First-principles data

With DFT-PBEsol, we obtain for MgO6Sc2Sn [R3] (under 12 GPa pressure) (remark: without LO-TO splitting) a highest zone-center phonon of 684 cm⁻¹.
With hybrid DFT (HSE06), we obtain for Ca3GaO [Pm-3m] (under biaxial strain of +1.6% in the (001) plane) (remark: doubtful: the k-mesh, or the interpolation on it, may be too coarse; without LO-TO splitting) a highest zone-center phonon of 307 cm⁻¹.